Simulation summary

compound  space group  functional  result
La2Pd2GeBi  P-6m2  r2SCAN meta-GGA  DOS at the Fermi level (SOC included) 0.57 per eV per atom
Ta2NiP  Amm2  r2SCAN meta-GGA  compression modulus 247 GPa
BaHoAuTe3  Cmcm  r²SCAN+rVV10  enthalpy of formation -1.44 eV per atom
MgFeGe2O6  P21/c  r²SCAN+U  enthalpy of formation -2.09 eV per atom